DFT results

[DFT (r2SCAN)] rhombohedral Al₄CdAs₃PSe [R3m, #160]: formation enthalpy = -0.66 eV/atom
[r²SCAN+rVV10] Ba2MgCu2 [R-3m]: formation enthalpy = 0.00 eV/atom
[r²SCANh] Hg8Zn7SnO16 [C2/m]: formation enthalpy = -0.97 eV/atom
[r²SCANh] Mg15ZnSn16P32 [I-4]: formation enthalpy = -0.41 eV/atom
[DFT (r2SCAN)] orthorhombic AuCa₂N [Cmcm, #63]: formation enthalpy = -0.93 eV/atom
[DFT (r2SCAN)] AgZn2BO4 [Pmn21]: formation enthalpy = -1.64 eV/atom
[r²SCAN+U] dolomite CaMgC₂O₆: formation enthalpy = -2.42 eV/atom [measured: formation enthalpy = -2328 kJ/mol, or -2.413 eV/atom (dolomite, 298 K)]
[DFT (r2SCAN)] tetragonal ordered Ta₀.₆₂₅Nb₀.₃₇₅ [P4/mmm, #123]: formation enthalpy = 0.00 eV/atom
[DFT (r2SCAN)] Ti3Ga2C2 [R-3m]: formation enthalpy = -0.73 eV/atom
[r²SCAN+rVV10] monoclinic VBi₇Sb₂₄Se₄₈ [Cm, #8]: formation enthalpy = -0.31 eV/atom
[DFT (r2SCAN)] tetragonal Al₂Au₂Tb [P4/nmm, #129]: formation enthalpy = -0.79 eV/atom
[DFT (r2SCAN)] skutterudite Ge₃Ir₂S₃: formation enthalpy = -0.59 eV/atom